Computed values

N2O7Pt [Cmme, orthorhombic] was studied in r2SCAN+rVV10 (remark: the magnetic order is undecided), where its total magnetic moment per atom equals 0.00 μ_B/atom.
the lithium niobium oxide Li5NbO4 [Pmmn, orthorhombic] was studied in r²SCAN, where its largest site-resolved magnetic moment equals 0.70 μ_B, its saturation magnetisation μ_0M_s equals 0.00 T and its energy advantage of parallel spin alignment over the best alternative arrangement equals -4 meV per magnetic atom.
Within r²SCAN, Ti4Cr2Ge5 [Ibam] is found to have an incompressibility of 120 GPa.
Ti4MnNi3Pb2Sb2 [Cmm2] was studied in PBEsol, where its rigidity modulus equals 64 GPa and its elastic modulus (E) equals 166 GPa.
the bismuth ruthenium tantalum oxide BiRuTaO7 [P1, triclinic] was studied in r2SCAN+rVV10, where its mass density equals 7.90 g/cm3, its E_compound − E_competing phases equals 58 meV atom⁻¹, its cohesion energy equals 5.56 eV per atom and its N(EF) equals 0.10 per eV per atom.
Within r²SCAN, CuLaMnO2P2Th [P4/nmm, tetragonal] is found to have a mass density of 7.20 g/cm3, a cohesion energy of 5.88 eV per atom and a N(EF) of 0.21 per eV per atom.
Within HSE06+D3, C12H8N4S2 [P21/c, monoclinic] is found to have a mean atomic volume of 11.1 Å^3/atom.
Os2TiGe [Fm-3m] was studied in r2SCAN+rVV10, where its mean atomic volume equals 14.0 Å^3/atom.
the calcium lanthanum cobalt nitride Ca5LaCo6N6 [C222, orthorhombic] was studied in r²SCAN, where its formation energy per atom equals -0.73 eV per atom.
the scandium titanium ruthenium oxide ScTiRuO6 [P312, trigonal] was studied in r2SCAN+U, where its rigidity modulus equals 90 GPa and its elastic modulus (E) equals 233 GPa.
the vanadium boride V8B [Cmcm, orthorhombic] was studied in r²SCAN, where its largest site-resolved magnetic moment equals 1.01 μ_B, its saturation magnetisation μ_0M_s equals 0.00 T, its abs((N_↑ − N_↓)/(N_↑ + N_↓)) at EF equals 0.00 % and its energy advantage of parallel spin alignment over the best alternative arrangement equals -9 meV per magnetic atom.
Within r2SCAN+rVV10, the nickel gallium aluminum sulfide Ni2GaAlS5 [P63mc, hexagonal] is found to have a mean atomic volume of 18.1 Å^3/atom.
A (0 1 0)-oriented surface of niobium telluride NbTe5 [Cmcm, orthorhombic] was studied in r2SCAN+rVV10, where its surface energy per unit area equals 0.14 J m-2.
Within HSE06, In2WO3 [P21/c] is found to have a mean atomic volume of 17.3 Å^3/atom.
Sr2LaScO5 [P21/c] was studied in r²SCAN, where its mass density equals 5.23 g/cm3, its E_compound − E_competing phases equals 38 meV atom⁻¹ and its cohesion energy equals 6.27 eV per atom.
the scandium zirconium tantalum nitride Sc2ZrTaN5 [C2/m, monoclinic] was studied in r²SCAN, where its total magnetic moment per atom equals 0.00 μ_B/atom.
SrAg2SnO4 [P-1] was studied in r²SCAN, where its mass density equals 6.17 g/cm3, its E_compound − E_competing phases equals 54 meV atom⁻¹ and its cohesion energy equals 4.32 eV per atom.
GeO6Zr2 [P-1, triclinic] was studied in r²SCAN, where its mean atomic volume equals 10.9 Å^3/atom.
AsInTe3Zn3 [Pmm2, orthorhombic] was studied in r2SCAN+rVV10, where its mean atomic volume equals 28.1 Å^3/atom.
the sodium yttrium ruthenium oxide NaY2RuO6 [P21/c, monoclinic] was studied in HSE06, where its computed bandgap equals 2.81 eV.
Be4Li2P2Si [I4/mmm, tetragonal] was studied in r²SCAN, where its mass density equals 2.01 g/cm3, its E_compound − E_competing phases equals 94 meV atom⁻¹ and its cohesion energy equals 3.66 eV per atom.
CoPd7Si4 [P-6] was studied in r²SCAN (remark: the magnetic order is undecided), where its largest site-resolved magnetic moment equals 1.50 μ_B, its saturation magnetisation μ_0M_s equals 0.00 T, its abs((N_↑ − N_↓)/(N_↑ + N_↓)) at EF equals 0.00 % and its energy advantage of parallel spin alignment over the best alternative arrangement equals -1 meV per magnetic atom.
Within r²SCAN, HMnO5Rh2 [P63/mmc, hexagonal] is found to have a magnetization allowing for noncollinear spins of 0.00 T.
Within r²SCAN, Zn3GaN3 [R3m] is found to have a total magnetic moment per atom of 0.00 μ_B/atom.
BaZnTi2N4 [Ama2] was studied in r²SCAN, where its mass density equals 4.40 g/cm3, its E_compound − E_competing phases equals 13 meV atom⁻¹ and its cohesion energy equals 5.29 eV per atom.
the nickel antimonide Ni3Sb4 [P2/m, monoclinic] (non-spin-polarized) was studied in r2SCAN+rVV10, where its computed bandgap equals 0.00 eV.
Within r2SCAN+rVV10, C2Cs2I2K2Pt [C2/m, monoclinic] is found to have a mean atomic volume of 36.5 Å^3/atom.
the magnesium aluminum selenide MgAl2Se4 [P-42m, tetragonal] was studied in HSE06, where its computed direct band gap equals 3.25 eV.
CsMoO3F [P-421m] was studied in PBEsol, where its mass density equals 5.01 g/cm3 and its E_compound − E_competing phases equals -1 meV atom⁻¹.
A (3 1 0)-oriented surface of Ca2MnAl3 intermetallic [P4332, cubic] was studied in r²SCAN, where its WF equals 3.30 eV.
CuGaMgMnO4 [I-4, tetragonal] was studied in HSEsol (remark: the magnetic order is undecided), where its total magnetic moment per atom equals 0.62 μ_B/atom.
Within r2SCAN+rVV10, LaCr3As3 [P1] is found to have a largest site-resolved magnetic moment of 3.23 μ_B, a saturation magnetisation μ_0M_s of 0.14 T and an abs((N_↑ − N_↓)/(N_↑ + N_↓)) at EF of 13 %.